Ti4ZnPt (Cmmm)
functional: DFT (PBEsol)
mean density of states in a window of roughly ±0.4 eV centred on EF: 0.877 states/eV per atom
maximum zone-centre vibrational frequency of the computational cell: 315.6 cm⁻¹
formation energy referenced to the I4/mmm phases of Ti2Pt and Ti2Zn: 4.871 meV per atom

Sc6BCSn2 (Fm-3m)
functional: WC
mean density of states in a window of roughly ±0.4 eV centred on EF: 0.373 states/eV per atom

Nb5 W3 (R32)
functional: HSE06 hybrid DFT
mean density of states in a window of roughly ±0.4 eV centred on EF: 0.759 states/eV per atom
maximum zone-centre vibrational frequency of the computational cell: 247.8 cm⁻¹
ΔH_mix from the Pm-3n end members W and Nb: 48.53 meV per atom

Mg3Ir2Ag (P4/mmm)
functional: revTPSS
mean density of states in a window of roughly ±0.4 eV centred on EF: 0.392 states/eV per atom

Ge2 S1 Sn1 Te3 (Cm)
functional: r2SCAN meta-GGA
mean density of states in a window of roughly ±0.4 eV centred on EF: 0.326 states/eV per atom
G_VRH: 11.39 GPa
Hill Young's modulus EH: 29.58 GPa
maximum zone-centre vibrational frequency of the computational cell: 240.9 cm⁻¹
Poisson's ratio (Voigt–Reuss–Hill average): 0.298
polycrystalline longitudinal sound velocity: 2.679 km/s

In1 N1 Y3 (Pm-3m)
functional: DFT-LDA
mean density of states in a window of roughly ±0.4 eV centred on EF: 0.368 states/eV per atom

Mg3ZrTi2Pd6 (Immm)
functional: rev-vdW-DF2
mean density of states in a window of roughly ±0.4 eV centred on EF: 0.801 states/eV per atom

C1 La1 Si2 W2 (P4/mmm)
functional: HISS+SOC
mean density of states in a window of roughly ±0.4 eV centred on EF: 0.264 states/eV per atom

Al4 As1 B2 N5 (P3m1)
functional: r²SCAN+D3(BJ)
mean density of states in a window of roughly ±0.4 eV centred on EF: 0.072 states/eV per atom

Al3 Sc1 (R-3m), on the lattice of YAl3
functional: DFT-LDA
mean density of states in a window of roughly ±0.4 eV centred on EF: 0.413 states/eV per atom

Ag1 Pd1 (P4/nmm), 2 + 2 superlattice
functional: HSE12s
mean density of states in a window of roughly ±0.4 eV centred on EF: 0.388 states/eV per atom

As1 Ge5 Ta3 (C2)
functional: DFT (PBEsol)
mean density of states in a window of roughly ±0.4 eV centred on EF: 0.343 states/eV per atom
G_VRH: 111.9 GPa
Hill Young's modulus EH: 273.0 GPa
maximum zone-centre vibrational frequency of the computational cell: 255.0 cm⁻¹
formation energy referenced to the P6222 phases of TaGe2 and TaAs2: -5.001 meV per atom
Poisson's ratio (Voigt–Reuss–Hill average): 0.220

Fe1 Ir3 (P4/mmm)
functional: DFT-LDA
mean density of states in a window of roughly ±0.4 eV centred on EF: 1.102 states/eV per atom
max. atomic spin moment ms: 2.173 μ_B

In2 Y1 Zn1 (C2/m)
functional: TM
mean density of states in a window of roughly ±0.4 eV centred on EF: 0.354 states/eV per atom

Ag4 Se3 (I4_1/amd)
functional: r2SCAN meta-GGA
mean density of states in a window of roughly ±0.4 eV centred on EF: 0.363 states/eV per atom

Co7 Ni1 Ti4 (P2/m), at 10 GPa
functional: r2SCAN meta-GGA
mean density of states in a window of roughly ±0.4 eV centred on EF: 1.239 states/eV per atom

Mo1 Ta10 W1 (C2/m)
functional: r2SCAN meta-GGA
mean density of states in a window of roughly ±0.4 eV centred on EF: 1.087 states/eV per atom
maximum zone-centre vibrational frequency of the computational cell: 203.8 cm⁻¹
formation energy referenced to the P2/m phases of Ta5Mo and Ta5W: 0.118 meV per atom

C2 Nb1 W1 (P31m)
functional: DFT (PBEsol)
mean density of states in a window of roughly ±0.4 eV centred on EF: 0.326 states/eV per atom

Ag1 Au1 Ba1 Ge1 Sn1 (C2)
functional: DFT-LDA
mean density of states in a window of roughly ±0.4 eV centred on EF: 0.393 states/eV per atom

B4 Co4 Fe2 Ni1 Pt1 (Amm2)
functional: HSE06 hybrid DFT
mean density of states in a window of roughly ±0.4 eV centred on EF: 0.207 states/eV per atom
spin polarization ratio near the Fermi energy: 4.44 %
max. atomic spin moment ms: 3.326 μ_B

Mo3 S5 Se3 Ti1 (P3m1)
functional: HSE06 hybrid DFT
mean density of states in a window of roughly ±0.4 eV centred on EF: 0.352 states/eV per atom

Cd1 In3 Mg2 Sc6 (C2/m)
functional: DFT (PBEsol)
mean density of states in a window of roughly ±0.4 eV centred on EF: 0.891 states/eV per atom
G_VRH: 36.50 GPa
Hill Young's modulus EH: 92.70 GPa
maximum zone-centre vibrational frequency of the computational cell: 285.4 cm⁻¹
Poisson's ratio (Voigt–Reuss–Hill average): 0.270
polycrystalline longitudinal sound velocity: 4.834 km/s

Au4 Ba1 Ca2 Sr1 Zn4 (C2/m)
functional: DFT (PBEsol)
mean density of states in a window of roughly ±0.4 eV centred on EF: 0.567 states/eV per atom
maximum zone-centre vibrational frequency of the computational cell: 199.6 cm⁻¹
formation energy referenced to the P-3m1 phases of BaCaAu2Zn2 and SrCaAu2Zn2: 2.655 meV per atom

Mo1 N3 Ti2 Zr6 (C2/m), -2% uniaxial strain along [010]
functional: r²SCAN+rVV10
mean density of states in a window of roughly ±0.4 eV centred on EF: 0.676 states/eV per atom
energy relative to the unstrained structure: 3.067 meV per atom
applied uniaxial stress (σ > 0 for tension): -2.823 GPa

Ca1 La1 Pb6 (Fm-3m)
functional: DFT (PBEsol)
mean density of states in a window of roughly ±0.4 eV centred on EF: 0.509 states/eV per atom
G_VRH: 20.19 GPa
Hill Young's modulus EH: 53.31 GPa
maximum zone-centre vibrational frequency of the computational cell: 152.3 cm⁻¹
Poisson's ratio (Voigt–Reuss–Hill average): 0.320
polycrystalline longitudinal sound velocity: 2.735 km/s

TaNb5Ru2 (I4/mmm)
functional: r2SCAN meta-GGA
mean density of states in a window of roughly ±0.4 eV centred on EF: 0.626 states/eV per atom
maximum zone-centre vibrational frequency of the computational cell: 245.1 cm⁻¹
formation energy referenced to the P4/mmm phases of Ta3Ru and Nb3Ru: 7.654 meV per atom

Ag3 Bi6 Ni2 Pt1 (R-3), -0.5% biaxial strain in the (0001) plane
functional: optB88-vdW
mean density of states in a window of roughly ±0.4 eV centred on EF: 0.398 states/eV per atom

In3 Sb1 Se2 (Fmmm)
functional: TM
mean density of states in a window of roughly ±0.4 eV centred on EF: 0.333 states/eV per atom

Rh1 Si1 Ti1 (Pnma)
functional: DFT (PBEsol)
mean density of states in a window of roughly ±0.4 eV centred on EF: 0.730 states/eV per atom
G_VRH: 97.89 GPa
Hill Young's modulus EH: 253.2 GPa
Poisson's ratio (Voigt–Reuss–Hill average): 0.293
polycrystalline longitudinal sound velocity: 6.907 km/s
S-wave velocity of the polycrystalline material: 3.736 km/s

Ag1 Ta1 Zr1 (P4/nmm)
functional: r2SCAN meta-GGA
mean density of states in a window of roughly ±0.4 eV centred on EF: 0.820 states/eV per atom

Au2 Zn1 (C2/m)
functional: r2SCAN meta-GGA
mean density of states in a window of roughly ±0.4 eV centred on EF: 0.258 states/eV per atom
maximum zone-centre vibrational frequency of the computational cell: 172.6 cm⁻¹

Cu1 La2 Si2 Zn1 (Amm2)
functional: DFT-LDA
mean density of states in a window of roughly ±0.4 eV centred on EF: 0.692 states/eV per atom